## Mg7V (I4/mmm)
LAK results
remark: doubtful: it includes the strain energy of another functional's geometry
formation enthalpy: 0.08 eV/atom

## TaSnS$_2$Se$_2$ (P-6m2)
PBE+D3(BJ) results
formation enthalpy: -0.54 eV/atom

## Ge$_3$SnTi$_2$O$_9$ (P4/mmm)
optB88-vdW results
remark: doubtful: it includes the strain energy of another functional's geometry
formation enthalpy: -1.93 eV/atom

## Sn$_3$CdO$_4$ (C2/m)
rev-vdW-DF2 results
formation enthalpy: -1.25 eV/atom

## Sr$_3$SiS (P3m1)
r2SCAN meta-GGA results
formation enthalpy: -0.91 eV/atom

## Zr$_2$S$_3$Se (P3m1)
vdW-DF-cx results
formation enthalpy: -1.44 eV/atom

## MnBiBO$_4$ (Cmce)
PBE+U results
formation enthalpy: -2.15 eV/atom

## InScAl$_2$Se$_6$ (Cm)
DFT-LDA results
remark: doubtful: it includes the strain energy of another functional's geometry
formation enthalpy: -0.91 eV/atom

## RuMoN$_2$ (P3m1)
r2SCAN meta-GGA results
remark: doubtful: it includes the strain energy of another functional's geometry
formation enthalpy: 0.04 eV/atom

## AlB$_3$N$_2$Sb$_2$ (P3m1)
DFT-LDA results
formation enthalpy: 0.20 eV/atom

## Nb4Co7Cu (P2/m)
SevenNet-0 (machine-learned potential) results
formation enthalpy: -0.12 eV/atom

## BaPd$_2$P$_2$ (P4/mmm)
WC results
remark: doubtful: it includes the strain energy of another functional's geometry
formation enthalpy: -0.83 eV/atom

## NbVN$_2$ (Pmm2)
DFT (PBE) results
remark: doubtful: it includes the strain energy of another functional's geometry
formation enthalpy: -1.17 eV/atom

## BaSr$_2$Sn$_3$O$_9$ (Cmmm)
DFT (PBE) results
formation enthalpy: -2.18 eV/atom

## MnPt6Si (P4/mmm)
DFT (PBEsol) results
remark: not the ground state
formation enthalpy: -0.34 eV/atom

## Ga$_4$N$_3$P (Amm2)
PET-OMat-S (machine-learned potential) results
formation enthalpy: -0.28 eV/atom

## InB$_5$P$_6$ (Amm2)
rev-vdW-DF2 results
formation enthalpy: 0.26 eV/atom

## Co6Cd2CN (P4/mmm)
SevenNet-0 (machine-learned potential) results
formation enthalpy: 0.00 eV/atom

## ZrNiGe$_2$Si$_2$ (C2)
DFT (PBE) results
formation enthalpy: -0.08 eV/atom

## Fe$_2$PtNi (Pmm2)
PET-OMat-S (machine-learned potential) results
formation enthalpy: -0.11 eV/atom

## HfTi$_2$VO$_8$ (Pmmm)
DFT (PBE) results
formation enthalpy: -2.89 eV/atom

## HfSSe (P3m1)
rSCAN results
remark: doubtful: it includes the strain energy of another functional's geometry
formation enthalpy: -1.69 eV/atom

## LaBi$_2$FeO$_6$ (R3)
DFT (PBE) results
formation enthalpy: -1.57 eV/atom

## HfNbAlC (P-6m2), P-6m2-ordered, unlike-pair fraction 33%
DFT (PBE) results
formation enthalpy: -0.66 eV/atom